Computed values

compound; symmetry; system; functional; result
TiMoN; P3m1, No. 156; -; PBEsol; "in-plane ρ0 × λ (⊥ c) 11.70 10⁻¹⁶ Ω m²; c-axis resistivity scaling figure of merit (ρ0λ) 10.67 10⁻¹⁶ Ω m²"
δ-tungsten mononitride; -; fixed WC cell; PBE; "in-plane ρ0 × λ (⊥ c) 6.024 10⁻¹⁶ Ω m²; c-axis resistivity scaling figure of merit (ρ0λ) 4.995 10⁻¹⁶ Ω m²"
AuCd; P63/mmc; on the lattice of AuSn; PBE; "in-plane ρ0 × λ (⊥ c) 13.54 10⁻¹⁶ Ω m²; c-axis resistivity scaling figure of merit (ρ0λ) 14.31 10⁻¹⁶ Ω m²"
D022 titanium trialuminide; -; -; PBEsol; "in-plane ρ0 × λ (⊥ c) 14.07 10⁻¹⁶ Ω m²; c-axis resistivity scaling figure of merit (ρ0λ) 15.14 10⁻¹⁶ Ω m²"
NbS2; R-3m; -; optB88-vdW; "in-plane ρ0 × λ (⊥ c) 9.220 10⁻¹⁶ Ω m²; c-axis resistivity scaling figure of merit (ρ0λ) 108.0 10⁻¹⁶ Ω m²"
bct indium; -; under 2 GPa; PBE; "in-plane ρ0 × λ (⊥ c) 6.892 10⁻¹⁶ Ω m²; c-axis resistivity scaling figure of merit (ρ0λ) 7.622 10⁻¹⁶ Ω m²"
LiTiTe₂; P3̄m1, No. 164; -; PBEsol; in-plane ρ0 × λ (⊥ c) 14.99 10⁻¹⁶ Ω m²
ZrTe₂ (zirconium ditelluride); P3̄m1, No. 164; -; PBE+D3(BJ); "in-plane ρ0 × λ (⊥ c) 22.04 10⁻¹⁶ Ω m²; c-axis resistivity scaling figure of merit (ρ0λ) 63.16 10⁻¹⁶ Ω m²"
1T-nickel ditelluride; -; -; rev-vdW-DF2; in-plane ρ0 × λ (⊥ c) 12.60 10⁻¹⁶ Ω m²
PdCo₄; I4/mmm, No. 139; -; PBEsol; "in-plane ρ0 × λ (⊥ c) 4.960 10⁻¹⁶ Ω m²; c-axis resistivity scaling figure of merit (ρ0λ) 10.08 10⁻¹⁶ Ω m²"
PtAgCu2; R3m; -; PBEsol; "in-plane ρ0 × λ (⊥ c) 7.496 10⁻¹⁶ Ω m²; c-axis resistivity scaling figure of merit (ρ0λ) 12.46 10⁻¹⁶ Ω m²"
hcp yttrium; P6₃/mmc, No. 194; under 8 GPa; RPBE; "in-plane ρ0 × λ (⊥ c) 12.13 10⁻¹⁶ Ω m²; c-axis resistivity scaling figure of merit (ρ0λ) 5.368 10⁻¹⁶ Ω m²"
ε-TiH2; I4/mmm; -; PBEsol; "in-plane ρ0 × λ (⊥ c) 15.62 10⁻¹⁶ Ω m²; c-axis resistivity scaling figure of merit (ρ0λ) 14.13 10⁻¹⁶ Ω m²"
MoNi; P4/mmm, No. 123; -; WC; "in-plane ρ0 × λ (⊥ c) 4.923 10⁻¹⁶ Ω m²; c-axis resistivity scaling figure of merit (ρ0λ) 7.533 10⁻¹⁶ Ω m²"
SbAuNiSn; P3m1, No. 156; -; PBE; "in-plane ρ0 × λ (⊥ c) 9.947 10⁻¹⁶ Ω m²; c-axis resistivity scaling figure of merit (ρ0λ) 16.94 10⁻¹⁶ Ω m²"
L10 NbIr; -; -; PBEsol; "in-plane ρ0 × λ (⊥ c) 5.580 10⁻¹⁶ Ω m²; c-axis resistivity scaling figure of merit (ρ0λ) 6.054 10⁻¹⁶ Ω m²"
WTiC; R3m, No. 160; fixed ZrTiC cell; PBE; "in-plane ρ0 × λ (⊥ c) 20.78 10⁻¹⁶ Ω m²; c-axis resistivity scaling figure of merit (ρ0λ) 14.22 10⁻¹⁶ Ω m²"
RhCu; P63/mmc; -; PBE; "in-plane ρ0 × λ (⊥ c) 5.417 10⁻¹⁶ Ω m²; c-axis resistivity scaling figure of merit (ρ0λ) 7.305 10⁻¹⁶ Ω m²"
CoCuAl; I4mm; -; PBEsol; "in-plane ρ0 × λ (⊥ c) 12.29 10⁻¹⁶ Ω m²; c-axis resistivity scaling figure of merit (ρ0λ) 11.01 10⁻¹⁶ Ω m²; Hill-averaged Poisson ratio 0.300; speed of sound (longitudinal, polycrystalline) 6.253 km/s; transverse acoustic velocity vT in polycrystalline form 3.341 km/s; Debye temperature derived from elastic moduli 491.8 K"
NiAs-type IrSn; P63/mmc; -; PBEsol; "in-plane ρ0 × λ (⊥ c) 9.891 10⁻¹⁶ Ω m²; c-axis resistivity scaling figure of merit (ρ0λ) 14.73 10⁻¹⁶ Ω m²"
TiSi₂ (titanium disilicide); I4/mmm, No. 139; -; PBEsol; "in-plane ρ0 × λ (⊥ c) 6.759 10⁻¹⁶ Ω m²; c-axis resistivity scaling figure of merit (ρ0λ) 8.843 10⁻¹⁶ Ω m²; E − E(Fddd) 197.9 meV/atom"
WSiC₂; R3m, No. 160; -; PBEsol; "in-plane ρ0 × λ (⊥ c) 13.48 10⁻¹⁶ Ω m²; c-axis resistivity scaling figure of merit (ρ0λ) 22.67 10⁻¹⁶ Ω m²"
D022 tantalum trialuminide; -; -; PBEsol; "in-plane ρ0 × λ (⊥ c) 56.13 10⁻¹⁶ Ω m²; c-axis resistivity scaling figure of merit (ρ0λ) 40.67 10⁻¹⁶ Ω m²"
MoCrC₂; P3̄m1, No. 164; -; PBEsol; "in-plane ρ0 × λ (⊥ c) 10.62 10⁻¹⁶ Ω m²; c-axis resistivity scaling figure of merit (ρ0λ) 10.49 10⁻¹⁶ Ω m²"